Crystal, Space group, Functional, Shear modulus [GPa], Young's modulus [GPa], Poisson ratio, Density [g/cm³], Hydrostatic bulk modulus [GPa], Universal anisotropy index
AgCdVO4, Pnma, r2SCAN, 31.6, 86.0, 0.36, 5.94, 105, 0.02